Calculated properties

When Co at the Al position in AlN (charge +1, spin 5/2, about C3v symmetry, nucleus: N with 4 Al at 1.89 Å, 4.74 Å from the atom with the most spin, mean of 9 alike) is calculated with r2SCAN on HSE06 geometries (remark: in a test radical the isotropic part was over 25% off the all-electron value), the a_iso(¹⁴N) is 0.38 MHz and the ¹⁴N dipolar HFCC A_dip (A∥ = A_iso + 2A_dip) is 0.21 MHz.

When BaTiO₃ (P4mm, no. 99) (tetragonal perovskite structure) is calculated with r2SCAN meta-GGA, the Bader charge of Ti on the site beside 6 O is 2.28 e.

We ran r2SCAN with a full core hole on an O atom (neighbours Ga at 1.83 Å (which has 4 O), In at 2.03 Å (5 O), In at 2.24 Å (6 O)) in amorphous indium gallium oxide with an atomic In:Ga ratio of 1:1 (defect-free, quenched sample 5, 1 eV broadening, energy scale calibrated to ZnO's measured peak) (remark: not checked against measurements; a learned potential made the glass) and found that its O K-edge absorption cross section at the 1st of 2 peaks is 1.11 Mb and its absolute height of the 2nd of 2 peaks in the oxygen K-edge absorption spectrum is 0.45 Mb.

When the band of the O-H stretch of OH bonded to Hf (the 2nd highest in wavenumber of 3 such; one mode per cell) at the reacting site before the step Hf-O-H* + AlMe3 → Hf-O-AlMe2* + CH4 (earlier: HfCl4 binds at O-H and loses Cl as HCl, then H2O replaces the grafted group's Cl with OH, releasing HCl (three times)) on (101) surface of α-cristobalite SiO₂ with 4.9 Q³ silanols/nm² (1.6 nm² cell) is calculated with DFT (PBEsol), the ⟨d⟩ of the stretching bonds is 0.969 Å.

We ran TASK on interstitial H near the interface of SiO2 on the polar faces of 4H-SiC (model 3) (0.1 Å into the amorphous SiO2 from interface 2, the C face, (000-1), of 4H-SiC against SiO2, bonded to 1 C at charge +1, bonded to 1 Si at charge -1) (remark: one site in one model; a metastable level in HSE06; its depth differs with its charge; the same calculation in HSE06 missed its lab check) and found that its position of the 0/-1 charge transition level relative to the valence-band maximum of 4H-SiC is 0.86 eV.

We ran r2SCAN meta-GGA on Ti-site Mo at the (131) twin boundary in the C54 phase of TiSi₂ (substituting for Ti 2.6 Å from the boundary plane, one solute atom per 0.73 nm², with a the shortest axis and c the longest) (remark: not checked against measurements) and found that its ΔE_seg from a substitutional site in bulk TiSi₂ (negative = attractive) is 0.29 eV.

We ran BEEF-vdW on rev-vdW-DF2 geometries on an ordered monolayer of the phosphonic acid C6H7O3P (R-PO(OH)2 → RPO3H* + ½ H2, R = phenyl) on unmodified aluminum (111) (3.63 molecules per nm², 1 per cell) (remark: not checked against measurements; a thicker slab binds a little more weakly) and found that its average reaction energy per adsorbate (uncoated surface and gas as reference, negative = favourable) is -2.56 eV.

We ran PBEsol on HSE06 geometries on Au on Si's site next to interstitial Cr in diamond cubic Si (Fd-3m) (charge 0, spin 3/2, about C3v symmetry, nucleus: Au with 4 Si at 2.32 to 2.50 Å and 1 Cr at 2.61 Å, part of the defect, 2.61 Å from the atom with the most spin) (remark: may be spin-contaminated; sensitive to the k-mesh) and found that its Voronoi atomic spin population ρ is -0.088 electrons.

We ran HSE06 hybrid DFT on a Rh interstitial in GaN (charge +2, spin 1/2, about Cs symmetry, nucleus: N with 4 Ga at 1.95 to 2.02 Å and 1 Rh at 2.41 Å, 2.41 Å from the atom with the most spin) and found that its atomic p spin population ρ_p (PAW sphere) is 0.093 electrons.

We ran HSE06 hybrid DFT on Mg at the Zn position complexed with an In monovacancy in InGaZnO₄ (P2/m, no. 10) (with its cations ordered, on the In site with 6 O neighbours at a mean 2.19 Å, net spin 2 μB at charge -1 and 1 μB at charge -2) (remark: the same atoms are lower as another defect) and found that its mass-weighted displacement ΔQ between charge states -1 and -2 is 2.94 amu^½ Å and its ΔR_max between charge states -1 and -2 is 0.19 Å.

We ran HSE06+rVV10 on r2SCAN+rVV10 geometries on one Y atom on a free-standing octahedral (1T) PtSe₂ monolayer missing one Se atom from the upper face and a nearest Se atom from the lower face (remark: the same calculation in r2SCAN+rVV10 missed its lab check) and found that its transition-state energy for penetration relative to the free atom is -7.02 eV and its energy at the through-sheet saddle point with respect to an adatom on the defect-free sheet is -2.26 eV.

When the etch step *Ti + *OH + HF(g) → *Ti-F + H2O(g) (HF turning OH into H2O, with its F going to Ti) on SrO-terminated tetragonal SrTiO₃(001), hydroxylated with 3.3 μ2-OH (Sr–OH–Sr) and 3.3 lattice OH nm⁻² (1.21 nm² cell) is calculated with HSE06-D3(BJ)//r2SCAN+rVV10 (remark: not checked against measurements; the surface is metastable, as it has a lower form), the reaction energy ΔE = E(separated products) − E(separated reactants) is -0.22 eV.

When a-In-Si-Zn-O (In:Si:Zn = 3:1:2) containing an H_i defect (Fermi level at the conduction band minimum, against ½H2) is calculated with HSE06 (relaxed in HSE06) (remark: a learned potential made the glass; the activation energy is too high, to judge by measurements on In-Ga-Zn oxides), the inter-sample standard deviation of the lowest formation energy plus the long-range migration barrier, charge state +1 is 0.08 eV.

When H interstitial in an amorphous In-Si mixed oxide (In:Si = 14:1 by moles of metal) (152-atom sample no. 2, Fermi level at the conduction band minimum, against ½H2) is calculated with HSE06 hybrid DFT (remark: a learned potential made the glass; the activation energy is too high, to judge by measurements on In-Ga-Zn oxides), the E_form,min + E_mig (long-range), charge +1 is -0.21 eV.

We ran a mean-field microkinetic model on optB88-vdW//rev-vdW-DF2 (worse than guessing on published processes) on Rh deposition on a Rh(111) substrate by thermal ALD with sequential CpRh(η2-C2H4)2 and H₂ exposures (doses: 10 Pa for 2 s then 100 Pa for 10 s, with 5 s purges) (remark: this model missed its lab check; the model has no sink for the precursor's carbon, so any that stays limits growth; self-limited growth) and found that its net growth per cycle of rhodium at a deposition temperature of 300 °C is 2.1 atoms/nm².

We ran r2SCAN meta-GGA on Sn at the Ti position in TiSi (Pnma, no. 62) (remark: not checked against measurements) and found that its heat of solution of tin (references: bulk Sn and bulk Ti) is 4.91 eV.

When a wurtzite-type Ga₀.₆₇Sc₀.₃₃N(0001) capacitor with Al-terminated RuAl(001) electrodes at zero bias (8 cation planes thick, ordered alloy with zigzag chains of the rarer cation, CsCl-type RuAl strained to fit the film, abrupt single-domain model, at the interface that the polarization points toward) is calculated with r2SCAN+rVV10 (remark: not checked against measurements), the number of contacts per unit area between film Sc and electrode Ru atoms is 2.3 per nm², the min. contact length (film Sc to electrode Ru) is 3.72 Å and the mean separation of film Sc and electrode Ru atoms in contact across the interface is 3.75 Å.

We ran HISS on a W vacancy near the interface of amorphous HfO₂ on monolayer WSe₂ (3.2 Å into the monolayer WSe2 from interface 2, at a site bonded to 6 Se, Fermi level at the VBM of monolayer WSe2, against bcc W) (remark: one site in one model; a hybrid's energy for a metal is a doubtful reference; not checked against measurements) and found that its ΔH_f (q = +1) is 5.93 eV and its ΔH_f (q = 0) is 5.84 eV.

We ran r2SCAN with semicore states on an O atom (bonded to 2 In and 1 Ga at 1.98 to 2.12 Å) in amorphous indium gallium oxide with an atomic In:Ga ratio of 1:5 (defect-free, quenched sample 7) (remark: such values missed their lab check; a learned potential made the glass) and found that its ¹⁷O C_Q is 4.23 MHz.

We ran r2SCAN meta-GGA on sodium interstitial close to the amorphous Al₂O₃/amorphous InGa₃Zn₂O₈ interface (1.5 Å into the amorphous InGa3Zn2O8 from interface 2, bonded to 5 O + 1 Zn at charge +1) (remark: one site in one model; shallow levels aren't counted; includes a wider rearrangement of the stack; the defect moves or rebonds away from this site) and found that its thermodynamically stable charge state for all Fermi levels in the gap of amorphous InGa₃Zn₂O₈ is 1 e.

We ran rev-vdW-DF2 on MoOBr adspecies on the Si termination of Mo₅Si₃(110) and found that its smallest bond length between Mo of the adsorbate and Si of the surface is 2.34 Å, its shortest molybdenum-molybdenum bond from adsorbate to surface is 2.85 Å, its smallest bond length between Br of the adsorbate and Mo of the surface is 2.65 Å, its smallest bond length between O of the adsorbate and Mo of the surface is 2.03 Å, its r(Mo–Br) within the adsorbate is 2.72 Å and its r(Mo–O) within the adsorbate is 2.16 Å.

When β-Ga2O3 (C2/m) with As on 8.33% of the Ga sites (3.2×10²¹ cm⁻³) (periodic array of neutral dopants, site beside 6 O, at the undoped r2SCAN lattice, site symmetry m, no spin-orbit coupling) is calculated with TASK on r2SCAN geometries (remark: not checked against measurements), the calculated average energy of the dopant-induced band in the gap above E_v is 2.00 eV, the calculated E_bottom(in-gap impurity band) − E_V is 1.52 eV, the calculated upper edge of the in-gap impurity band relative to the VBM is 2.19 eV, the filling fraction of the dopant-induced band in the gap is 100 %, the degree of localisation on As of the impurity band in the gap is 30 % and the contribution of the atoms neighboring As to the in-gap impurity band is 59 %.

When a recoiling S atom in MoS2 (2H polytype, bonded to 3 Mo, 150-atom cell at 0 K, at r2SCAN+rVV10's lattice, kicked about 3° off [0001], 47° from pointing at a bonded neighbour, on a line that passes 0.2 Å from the S atom 3.1 Å ahead) is calculated with r2SCAN molecular dynamics, the peak kinetic energy of any non-PKA atom (6.91 eV recoil) is 0.9 eV, the peak kinetic energy of any non-PKA atom (11.9 eV recoil) is 1.5 eV, the peak kinetic energy of any non-PKA atom (17.2 eV recoil) is 2.3 eV, the peak kinetic energy of any non-PKA atom (20.6 eV recoil) is 4.9 eV, the peak kinetic energy of any non-PKA atom (24.8 eV recoil) is 8.7 eV and the peak kinetic energy of any non-PKA atom (29.7 eV recoil) is 14.0 eV.

When (Li, Hf)-codoped AlN in the rocksalt structure (12.5% and 25% of cation sites, respectively) (stress-free, one quasi-random Al30Hf12Li6N48 cell) is calculated with HSE06 on r2SCAN+rVV10 geometries (remark: not checked against measurements), the valence band offset relative to the wurtzite phase (anion-aligned) is -0.02 eV and the ΔCBM vs. wurtzite, anion alignment is -0.77 eV.

When an H atom (neighbours In at 1.81 Å (which has 4 O), In at 1.92 Å (5 O); nearest O at 2.75 and 2.85 Å) at an O vacancy holding one H (charge 0; as H on metal; the missing O was bonded to 3 In; nearest metals In at 2.1 Å, In at 2.2 Å, In at 2.8 Å, In at 3.5 Å and Zn at 3.6 Å) in amorphous indium zinc oxide with an atomic In:Zn ratio of 1:5 is calculated with r2SCAN meta-GGA (remark: not checked against measurements; a learned potential made the glass; it may ionize in a larger cell; this form is never the stable one in HSE06), the Fermi contact term of the ¹H hyperfine interaction is 44.7 MHz, the ¹H hyperfine coupling tensor principal component (smallest in magnitude) is 41.7 MHz, the principal ¹H hyperfine coupling constant of intermediate magnitude is 42.5 MHz and the ¹H hyperfine coupling tensor principal component (largest in magnitude) is 49.7 MHz.

We ran DFT (PBEsol) on Hf migration along the Σ5 (310)[001] symmetric tilt grain boundary in fcc Cu (remark: the same calculation in r2SCAN missed its lab check) and found that its migration barrier of the Hf_Cu–V_Cu complex in the [001] direction is 1.63 eV and its migration barrier of the Hf_Cu–V_Cu complex in the [1-30] direction is 1.68 eV.

We ran ωB97M-V//PBE0-D3(BJ) on the gas-phase reaction Zr(OtBu)4 + H2S → Zr(OtBu)3(SH) + tBuOH (remark: not checked against measurements) and found that its reaction free energy at 500 K and 1 bar is 30 kJ/mol and its reaction free energy at 700 K and 1 bar is 24 kJ/mol.

When Mg_4 on β-Si₃N₄(10-10) (4.5 NH₂ nm⁻² and 4.5 NH nm⁻²) (lowest flat-lying form) is calculated with r2SCAN+rVV10 (remark: may include a change of the surface itself; the flat form isn't level), the shortest Mg-Mg distance in the cluster is 2.94 Å, the minimum distance to surface N atoms is 2.17 Å, the Q_Bader of the cluster is 0.63 e, the sum of the Hirshfeld spin moments of the cluster atoms is 0.2 Bohr magnetons and the binding energy of the cluster to the surface, relative to the free cluster in the same frozen geometry (positive if bound) is 2.41 eV.

When solute Be atoms in RuAl (Pm-3m, no. 221) (rich limits set by the pure elements or spontaneous vacancies, ignoring other compounds) is calculated with RPBE on r2SCAN geometries (remark: the same calculation in r2SCAN missed its lab check; this route is in doubt), the activation energy for Ru-vacancy-mediated diffusion at equilibrium under Ru-rich conditions, referenced to the most stable site is 4.33 eV, the Ru-rich equilibrium activation enthalpy of diffusion via V_Al, with its most stable site as the zero of energy is 5.02 eV, the Al-rich equilibrium activation enthalpy of diffusion via V_Ru, with its most stable site as the zero of energy is 2.28 eV and the activation energy for Al-vacancy-mediated diffusion at equilibrium under Al-rich conditions, referenced to the most stable site is 8.05 eV.

We ran r2SCAN meta-GGA on a Ga atom (bonded to 4 O; 3.16 Å from the defect) at interstitial H (charge -1; as H on metal; nearest metals Ga at 1.5 Å, Ga at 2.4 Å, Ga at 3.1 Å, Ga at 3.2 Å and Ga at 3.3 Å) in amorphous Ga₂O₃ (remark: such values missed their lab check; a learned potential made the glass; usually not the lowest form at this charge) and found that its ⁷¹Ga NMR quadrupolar coupling parameter C_Q is -13.7 MHz and its η (EFG) is 0.87.

We ran r2SCAN-D4/SMD//B3LYP-D4 on Si-O bond breaking by F⁻(aq) in SiO₂ modeled as a Si(OSiH₃)F₂-OSiH₃ cluster (2 further explicit waters, etchant at 1 mol/L, an alternative to the lowest path found, associative path) (remark: this method missed its lab check; rough, as a constrained structure stands in for a saddle) and found that its activation free energy at 25 °C (largest rise from the reactants or any earlier minimum) is 52.0 kJ/mol.

We ran r2SCAN + T-matrix and Boltzmann transport on B at the P position in cubic AlP (neutral, 2 unpaired electrons, 1e20 defects/cm³) (remark: this method missed its lab check; leaves out scattering by the defect's spin or reorientation; rough, as its electronic state depends on the k-points) and found that its reduction in lattice thermal conductivity at 300 K is 56 % and its Δ(1/κ) at 300 K is 12 m K/kW.